Computed values

Crystal	Space group	System	Theory	Remark	Total magnetic moment per atom [μ_B/atom]
tetragonal Co₃Ni₂Cu	P4/mmm	-	WC	-	1.0
tetragonal EuLaPo₂	P4/mmm	+2.25% shear deformation between [001] and [100]	HSEsol	-	1.8
D022 Pd₃V	-	+4.5% shear deformation between [100] and [001]	r2SCAN meta-GGA	-	0.3
tetragonal GaNi₂Pt	I-4m2	-	DFT-LDA	-	0.0
trigonal Mn₃Mg₃Se₄Te₂	P3m1	+1% equibiaxial strain in (0001)	DFT-LDA	not the ground state	1.2
monoclinic NiCo₃Rh₂	C2/m	+2% [001] uniaxial strain, lateral dimensions fixed	HSE06 hybrid DFT	-	1.6
tau-manganese aluminum	P4/mmm	-	HSE06 hybrid DFT	-	1.8
rhombohedral MnCaF₆	R-3m	in the unit cell of SrMnF₆	LDA+U	-	0.4